Simulation summary

r2SCAN+rVV10 with HSE06 band edges predicts that B at an interstitial site in MgZnSe2 (P-4m2) (chemically ordered alloy) (remark: a lower state may be missing) has a highest stable charge q of 3 e and a lowest stable charge state of -1 e.
r2SCAN with HSE06 band edges gives Au at an interstitial site in HfZrO4 (Cmmm) (remark: a further charge may be stable; a lower state may be missing; the carriers may be the host's own) a highest stable charge q of 5 e and a lowest stable charge state of -1 e.
DD-RSH-CAM gives Li at an interstitial site in Al2SbAs (P-4m2) (chemically ordered alloy) (remark: a lower state may be missing; this method missed its lab check) a highest stable charge q of 1 e and a lowest stable charge state of 0.00 e.
HSE06 hybrid DFT gives Mn at an interstitial site in MgAl2O4 spinel (Fd-3m) (remark: a lower state may be missing; this method missed its lab check) a highest stable charge q of 4 e and a lowest stable charge state of 0.00 e.
HSE06 hybrid DFT predicts that a Sn-for-Mg substitution in MgZnO2 (Pmc21) (chemically ordered alloy) (remark: a further charge may be stable) has a highest stable charge q of 2 e and a lowest stable charge state of 0.00 e.
HSE06 hybrid DFT gives Re on Sb's site in rhombohedral Sb2Te3 (R-3m) (remark: a lower state may be missing; this method missed its lab check) a highest stable charge q of 1 e.
r2SCAN with HSE06 band edges predicts that a C-for-Mg substitution in rutile MgF2 has a highest stable charge q of 2 e and a lowest stable charge state of -2 e.
DD-RSH-CAM gives a Re-for-Ga substitution in GaAl3P4 (P-43m) (chemically ordered alloy) a highest stable charge q of 2 e and a lowest stable charge state of -1 e.
r2SCAN with HSE06 band edges predicts that P on Zn's site in zinc-blende ZnS (F-43m) (remark: a further charge may be stable) has a highest stable charge q of 3 e.
HSE06 hybrid DFT predicts that Hf on Ga's site in Ga3AlP4 (P-43m) (an ordered alloy) (remark: a further charge may be stable; this method missed its lab check) has a highest stable charge q of 1 e and a lowest stable charge state of 0.00 e.
HSE06 hybrid DFT predicts that a Li-for-Al substitution in Al8SbAs7 (F-43m) (site 16e of an ordered alloy, 4 As neighbours, ⟨d⟩ = 2.48 Å) (remark: a further charge may be stable) has a highest stable charge q of 0.00 e and a lowest stable charge state of -2 e.
HSE06 hybrid DFT predicts that a Gd-for-Ge substitution in alpha-quartz GeO2 (P3121) (remark: the carriers may be the host's own; a charge may not be stable; not checked against measurements) has a highest stable charge q of 3 e.